Simulation summary

LDA predicts that CuAl$_5$ intermetallic (P$\bar{3}$m1, No. 164) has a density of states within about 0.4 eV of the Fermi level of 0.373 states/eV per atom.